Computed values

second intermediate (Int2) in aqueous F⁻ cleavage of the Al-N bond in the Al(NH₂)₂(NH₃)-NHAl(NH₂)₂(NH₃) AlN cluster model, 3 further explicit waters, etchant at 1 mol/L, a path on which the metal first binds the new group; at this point: with the bond whole and a new group other than water on the metal by ωB97M-V/SMD//B3LYP-D4 => Al–N(leaving group) Wiberg bond index 0.35, IAO net charge q(Al) of the central atom 1.38 e, IAO charge on the leaving N -1.02 e